Calculated properties

crystal; space group; functional; result
AgAu2GeSe4; I222; r2SCAN+rVV10; "mean net atomic charge of Ag from Bader analysis 0.36 e; mean net atomic charge of Au from Bader analysis 0.07 e; mean net atomic charge of Ge from Bader analysis 0.99 e; mean net atomic charge of Se from Bader analysis -0.37 e"
Nb3N2; No. 167; r²SCAN; "mean net atomic charge of Nb from Bader analysis 1.16 e; mean net atomic charge of N from Bader analysis -1.74 e"
ordered K0.5Na0.5BaBO3; No. 12; r²SCAN; "mean net atomic charge of K from Bader analysis 0.83 e; mean net atomic charge of Na from Bader analysis 0.88 e; mean net atomic charge of Ba from Bader analysis 1.60 e; mean net atomic charge of B from Bader analysis 2.37 e; mean net atomic charge of O from Bader analysis -1.61 e"
CoTi2Se4; No. 12; r²SCAN; "mean net atomic charge of Co from Bader analysis 0.63 e; mean net atomic charge of Ti from Bader analysis 1.63 e; mean net atomic charge of Se from Bader analysis -0.97 e"